DFT results

When Ni4Au [C2/m] (in the unit cell of Pt4Au) is calculated with r²SCAN (remark: without LO-TO splitting), the highest phonon wavenumber at q = 0 (without LO–TO splitting) is 212 cm^-1.

We ran HISS on pentacopper silicide [P-62m] (remark: without LO-TO splitting) and found that its highest phonon wavenumber at q = 0 (without LO–TO splitting) is 285 cm^-1.

We ran PBEsol on Sr2Hg4AlInSi2 [C2] (remark: without LO-TO splitting) and found that its highest phonon wavenumber at q = 0 (without LO–TO splitting) is 318 cm^-1.

We ran r²SCAN on Cd4SSe2Te [Cmmm] (remark: without LO-TO splitting) and found that its highest phonon wavenumber at q = 0 (without LO–TO splitting) is 196 cm^-1.

When NaAg4Br5 [I4/mmm] (+1.6% biaxial strain in the (001) plane, other dimensions held) is calculated with HSE06 (remark: without LO-TO splitting), the highest phonon wavenumber at q = 0 (without LO–TO splitting) is 148 cm^-1.

We ran PET-OMat-S+D3(BJ) (machine-learned potential) on KIrSe2 [R-3m] (remark: without LO-TO splitting) and found that its highest phonon wavenumber at q = 0 (without LO–TO splitting) is 219 cm^-1.

We ran PET-OMat-S (machine-learned potential) on YRhP [P-62m] (remark: without LO-TO splitting) and found that its highest phonon wavenumber at q = 0 (without LO–TO splitting) is 316 cm^-1.

When Al2SeSI2 [P-1] is calculated with r²SCAN+D3(BJ) (remark: without LO-TO splitting), the highest phonon wavenumber at q = 0 (without LO–TO splitting) is 456 cm^-1.

When BaNi2P2 [I4/mmm] is calculated with CHGNet 0.3.0 (machine-learned potential) (remark: without LO-TO splitting), the highest phonon wavenumber at q = 0 (without LO–TO splitting) is 267 cm^-1.

We ran MACE-MPA-0 (machine-learned potential) on Cu3Au-type ZrPt3 ((001) in-plane biaxial strain of +0.75%) (remark: without LO-TO splitting) and found that its highest phonon wavenumber at q = 0 (without LO–TO splitting) is 184 cm^-1.

When Bi3AlSe6 [R3m] is calculated with r²SCAN+D3(BJ) (remark: without LO-TO splitting), the highest phonon wavenumber at q = 0 (without LO–TO splitting) is 304 cm^-1.

When HfZrO4 [Pmmn] (+1.5% shear strain between [010] and [100]) is calculated with PBEsol (remark: without LO-TO splitting), the highest phonon wavenumber at q = 0 (without LO–TO splitting) is 657 cm^-1.

We ran MACE-MPA-0 (machine-learned potential) on CaPb2SnTe4 [P4/mmm] (remark: without LO-TO splitting) and found that its highest phonon wavenumber at q = 0 (without LO–TO splitting) is 140 cm^-1.

When Mg3BeS4 [R-3m] is calculated with optPBE-vdW (remark: without LO-TO splitting), the highest phonon wavenumber at q = 0 (without LO–TO splitting) is 452 cm^-1.

When Ga4PAs2Sb [P-42m] is calculated with LDA (remark: without LO-TO splitting), the highest phonon wavenumber at q = 0 (without LO–TO splitting) is 340 cm^-1.

We ran MACE-MPA-0 (machine-learned potential) on copper(I) tetracyanoborate [P-43m] (-1.5% [001] uniaxial strain) (remark: without LO-TO splitting) and found that its highest phonon wavenumber at q = 0 (without LO–TO splitting) is 2289 cm^-1.